Computed values

rhombohedral barium titanate (R3m), substitutional rhodium on the titanium site | hybrid DFT (HSE06) (remark: a charge may not be stable; a further charge may be stable) | upper limit of the stable charge-state range 2 e
beta-Si3N4 (P63/m), C on Si's site | hybrid DFT (HSE06) (remark: a further charge may be stable) | upper limit of the stable charge-state range 1 e | lower end of the stable charge-state range -2 e
zinc-blende ZnS (F-43m), substitutional strontium on the zinc site | DD-RSH-CAM | upper limit of the stable charge-state range 1 e | lower end of the stable charge-state range 0.00 e
rock-salt PbSe (Fm-3m), B on Pb's site | r2SCAN+rVV10 with HSE06 band edges (remark: this method missed its lab check) | upper limit of the stable charge-state range 1 e | lower end of the stable charge-state range 0.00 e
MgZn3Se4 (P-43m), substitutional antimony on the magnesium site, ordered alloy | r2SCAN with HSE06 band edges (remark: a charge may not be stable) | upper limit of the stable charge-state range 3 e
Ga7AlAs8 (F-43m), substitutional sulfur on the arsenic site, ordered alloy, 16e site, 1 Al + 3 Ga neighbours at a mean 2.45 Å | hybrid DFT (HSE06) (remark: this method missed its lab check) | upper limit of the stable charge-state range 1 e | lower end of the stable charge-state range 0.00 e
zinc-blende ZnSe (F-43m), substitutional barium on the zinc site | r2SCAN with HSE06 band edges | upper limit of the stable charge-state range 1 e | lower end of the stable charge-state range 0.00 e
3R-molybdenum disulfide (R3m), interstitial lithium | hybrid DFT (HSE06) (remark: a lower state may be missing; this method missed its lab check) | upper limit of the stable charge-state range 1 e | lower end of the stable charge-state range 0.00 e
corundum-type gallium oxide, substitutional lithium on the gallium site | r2SCAN with HSE06 band edges (remark: the carriers may be the host's own; a charge may not be stable; a further charge may be stable) | upper limit of the stable charge-state range 2 e
InAl3P4 (P-43m), Be on In's site, an ordered alloy | r2SCAN with HSE06 band edges (remark: this method missed its lab check) | upper limit of the stable charge-state range 0.00 e | lower end of the stable charge-state range -1 e
Al4Sb3As (P-43m), interstitial carbon, ordered alloy | r2SCAN+rVV10 with HSE06 band edges (remark: a lower state may be missing) | upper limit of the stable charge-state range 1 e
Ge4Se3S (P-1), Zn on Ge's site, an ordered alloy, on the 2i site with 1 S + 2 Se neighbours at a mean 2.53 Å | DD-RSH-CAM (remark: a charge may not be stable) | upper limit of the stable charge-state range 0.00 e | lower end of the stable charge-state range -2 e
Ge4SeS3 (P-1), substitutional hafnium on the germanium site, ordered alloy, Wyckoff position 2i, coordinated by 3 S at an average distance of 2.44 Å | DD-RSH-CAM (remark: a further charge may be stable) | upper limit of the stable charge-state range 2 e | lower end of the stable charge-state range 0.00 e
InAlP2 (P-4m2), Mn on Al's site | DD-RSH-CAM (remark: this method missed its lab check) | upper limit of the stable charge-state range 0.00 e | lower end of the stable charge-state range -1 e
zinc-blende CdTe (F-43m), Ti on Cd's site | hybrid DFT (HSE06) (remark: this method missed its lab check) | upper limit of the stable charge-state range 1 e | lower end of the stable charge-state range 0.00 e
Al2SbAs (P-4m2), interstitial silicon, ordered alloy | hybrid DFT (HSE06) (remark: a further charge may be stable; a lower state may be missing; this method missed its lab check) | upper limit of the stable charge-state range 2 e | lower end of the stable charge-state range 0.00 e
GaAl3P4 (P-43m), substitutional carbon on the aluminum site, ordered alloy | r2SCAN with HSE06 band edges (remark: this method missed its lab check) | upper limit of the stable charge-state range 1 e | lower end of the stable charge-state range -1 e
Dy2O3 (Ia-3), N on O's site | hybrid DFT (HSE06) (remark: not checked against measurements) | upper limit of the stable charge-state range 4 e
Ga3AlP4 (P-43m), C on Ga's site, an ordered alloy | r2SCAN with HSE06 band edges (remark: this method missed its lab check) | upper limit of the stable charge-state range 1 e | lower end of the stable charge-state range -1 e
InAl3As4 (P-43m), substitutional nickel on the indium site, ordered alloy | hybrid DFT (HSE06) (remark: this method missed its lab check) | upper limit of the stable charge-state range 0.00 e | lower end of the stable charge-state range -2 e
MgZnSe2 (P-4m2), substitutional gadolinium on the magnesium site, ordered alloy | hybrid DFT (HSE06) (remark: this method missed its lab check) | upper limit of the stable charge-state range 1 e | lower end of the stable charge-state range 0.00 e
HfO2 (P42/nmc), Er on Hf's site | DD-RSH-CAM (remark: this method missed its lab check) | upper limit of the stable charge-state range 1 e | lower end of the stable charge-state range -1 e
rhombohedral LaAlO3 (R-3c), Ru on La's site | r2SCAN with HSE06 band edges (remark: a further charge may be stable) | upper limit of the stable charge-state range 3 e
CaF2 (Fm-3m), Au on Ca's site | DD-RSH-CAM (remark: a further charge may be stable; the carriers may be the host's own; a charge may not be stable; this method missed its lab check) | upper limit of the stable charge-state range 3 e